{"compound": "Al8MoTi3", "space_group": "Imm2", "system": "-3% biaxial strain in the (001) plane", "method": "DFT (PBEsol)", "DOS within ~0.4 eV of EF [states/eV per atom]": 0.521, "ΔE vs. the undeformed cell [meV atom⁻¹]": 21.86, "average in-plane stress (tensile positive) [GPa]": -7.983}
{"compound": "NbCo6Ge3Si3", "space_group": "P6mm", "method": "DFT (PBEsol)", "DOS within ~0.4 eV of EF [states/eV per atom]": 0.680}